Calculated properties

* Mg3Hg2SeTe4 (#8): r²SCAN volume per atom 33.0 Å³/atom
* IrPtCuAl (#216), neutral Ir vacancy (V_{Ir}), 32-atom simulation cell: BEEF-vdW average DOS within approximately ±0.4 eV of the Fermi level 0.415 states/eV per atom
* Ca2AgGa5 (Cmcm): r²SCAN (remark: without LO-TO splitting) highest optical phonon frequency at Γ 231 cm^-1
* ZrPtNi4 (#216): r²SCAN average DOS within approximately ±0.4 eV of the Fermi level 1.010 states/eV per atom, shear modulus (VRH average) 105.1 GPa, Young's modulus (Voigt–Reuss–Hill average) 272.2 GPa, elastic stiffness c11 352.2 GPa, elastic stiffness c12 155.7 GPa, elastic stiffness c44 109.9 GPa